First-principles data

[r2SCAN+rVV10] parallel bilayer of GaS with its upper layer shifted 1/6 of the cell's long diagonal from AbbA AbbA stacking, under a vertical pressure of 4 GPa, sites lettered from the bottom, anions in capitals, AbbA BccB is at 1/3 (remark: not checked against measurements): ΔH vs. AbbA BccB stacking (energy at zero pressure) = 129.01 meV per unit cell, interlayer gap Δz between the interfacial atomic planes = 3.072 Å, change in electrostatic potential from the bottom vacuum to the top vacuum = -4.4 mV